Computed values

Compound & System & Theory & Remark & Result \\
\hline
amorphous In-Ga-O with In:Ga = 1:1 & In atom (bonded to 5 O; 3.58 Å from the defect) at interstitial H (charge -1; as a hydroxyl; nearest metals Ga at 2.4 Å, In at 2.6 Å, In at 2.7 Å, Ga at 2.8 Å and Ga at 2.9 Å) & HSE06 on r2SCAN geometries & such values missed their lab check, which had only other elements; a learned potential made the glass; the structure isn't a minimum in HSE06; metals trap two of the electrons, and in HSE06 such forms are almost never as stable as charge +1; includes a lasting rearrangement of the glass & C_Q(¹¹⁵In) 254 MHz \\
amorphous multicomponent oxide with In, Ga and Zn cations in a mole ratio of 4:2:3 & In atom (neighbours O at 2.05, 2.07, 2.14, 2.17 and 2.32 Å; nearest metal Ga at 3.02 Å; 2.72 Å from the defect) at interstitial H (charge +1; as a hydroxyl; nearest metals Zn at 2.3 Å, Zn at 2.4 Å, In at 2.7 Å, In at 2.8 Å and Ga at 2.9 Å) & r²SCAN & such values missed their lab check, which had only other elements; a learned potential made the glass; the structure isn't a minimum in HSE06; includes a lasting rearrangement of the glass & C_Q(¹¹⁵In) 190 MHz; ηQ 0.66 \\
amorphous In-Ga-Zn oxide (In:Ga:Zn = 2:2:1) & In atom (bonded to 5 O; to 6 O without the defect; 3.27 Å from the defect) at interstitial H (charge +1; as a hydroxyl; nearest metals In at 2.5 Å, In at 2.7 Å, In at 2.7 Å, In at 2.7 Å and Zn at 2.7 Å) & r²SCAN & such values missed their lab check, which had only other elements; a learned potential made the glass; includes a lasting rearrangement of the glass & C_Q(¹¹⁵In) -322 MHz; ηQ 0.18 \\
amorphous form of In2O3 & In atom (bonded to 4 O; to 5 O without the defect; 2.58 Å from the defect) at an O vacancy (charge 0; the missing O was bonded to 4 In; nearest metals In at 1.8 Å, In at 2.0 Å, In at 2.6 Å, In at 3.0 Å and In at 3.7 Å) & HSE06 on r2SCAN geometries & such values missed their lab check, which had only other elements; a learned potential made the glass; it may ionize in a larger cell & C_Q(¹¹⁵In) 302 MHz \\
amorphous InGaZnO4 (cooled at 270 K/ps) & In atom (bonded to 5 O; 3.46 Å from the defect) at interstitial H (charge +1; as a hydroxyl; nearest metals Zn at 2.6 Å, Zn at 2.6 Å, Zn at 2.7 Å, In at 2.9 Å and Ga at 3.1 Å) & r²SCAN & such values missed their lab check, which had only other elements; a learned potential made the glass & C_Q(¹¹⁵In) 239 MHz; ηQ 0.86 \\
amorphous In-Zn oxide (In:Zn = 2:1) & In atom (bonded to 5 O; 3.34 Å from the defect) at an O vacancy (charge +2; the missing O was bonded to 1 In and 3 Zn; nearest metals Zn at 2.0 Å, Zn at 2.0 Å, Zn at 2.3 Å, In at 2.7 Å and In at 3.3 Å) & LAK on r2SCAN geometries & such values missed their lab check, which had only other elements; a learned potential made the glass & C_Q(¹¹⁵In) 193 MHz \\
amorphous In-Ga-O with In:Ga = 3:1 & In atom (bonded to 4 O; to 6 O without the defect; 2.39 Å from the defect) at an O vacancy (charge +2; the missing O was bonded to 3 In and 1 Ga; nearest metals In at 2.4 Å, In at 2.4 Å, In at 2.7 Å, Ga at 3.0 Å and Ga at 3.5 Å) & HSE06 on r2SCAN geometries & such values missed their lab check, which had only other elements; a learned potential made the glass; includes a lasting rearrangement of the glass; the sign means little, as η is near 1 & C_Q(¹¹⁵In) -341 MHz \\
amorphous In-Zn-O with In:Zn = 1:1 & In atom (with a share of the trapped electrons; neighbours O at 2.11, 2.16, 2.16, 2.25 and 2.27 Å; nearest metal In at 2.82 Å; 3.74 Å from the defect) at an O vacancy holding one H (charge -1; as H on metal; the missing O was bonded to 1 In and 3 Zn; nearest metals Zn at 1.8 Å, Zn at 2.1 Å, In at 2.2 Å, Zn at 2.4 Å and Zn at 3.3 Å) & r²SCAN & such values missed their lab check, which had only other elements; a learned potential made the glass; it may ionize in a larger cell; metals trap two of the electrons, and in HSE06 such forms are almost never as stable as charge +1 & C_Q(¹¹⁵In) 186 MHz; ηQ 0.52 \\
amorphous multicomponent oxide with In, Ga and Zn cations in a mole ratio of 3:1:2 & In atom (bonded to 6 O; 3.26 Å from the defect) at interstitial H (charge -1; as H on metal; nearest metals Ga at 1.8 Å, In at 1.8 Å, Zn at 2.9 Å, In at 3.0 Å and In at 3.3 Å) & LAK on r2SCAN geometries & such values missed their lab check, which had only other elements; a learned potential made the glass; usually not the lowest form at this charge; the sign means little, as η is near 1 & C_Q(¹¹⁵In) 333 MHz \\
amorphous In-Ga-O with In:Ga = 2:1 & In atom (bonded to 6 O; 3.70 Å from the defect) at an O vacancy holding one H (charge +1; as H on metal; the missing O was bonded to 1 In and 2 Ga; nearest metals Ga at 2.1 Å, Ga at 2.5 Å, In at 3.1 Å, Ga at 3.2 Å and Ga at 3.6 Å) & HSE06 on r2SCAN geometries & such values missed their lab check, which had only other elements; a learned potential made the glass & C_Q(¹¹⁵In) -130 MHz \\
amorphous In-Zn oxide (In:Zn = 1:3) & In atom (bonded to 5 O; 3.37 Å from the defect) at an O vacancy (charge +2; the missing O was bonded to 1 In and 3 Zn; nearest metals Zn at 2.1 Å, In at 2.2 Å, Zn at 2.3 Å, Zn at 2.4 Å and In at 3.4 Å) & r²SCAN & such values missed their lab check, which had only other elements; a learned potential made the glass; includes a lasting rearrangement of the glass & C_Q(¹¹⁵In) -101 MHz; ηQ 0.33 \\
amorphous multicomponent oxide with In, Ga and Zn cations in a mole ratio of 2:1:1 & In atom (bonded to 5 O; 3.12 Å from the defect) at interstitial H (charge -1; as H on metal; nearest metals Ga at 1.9 Å, In at 2.0 Å, Zn at 2.5 Å, In at 3.0 Å and In at 3.1 Å) & LAK on r2SCAN geometries & such values missed their lab check, which had only other elements; a learned potential made the glass; usually not the lowest form at this charge & C_Q(¹¹⁵In) 177 MHz \\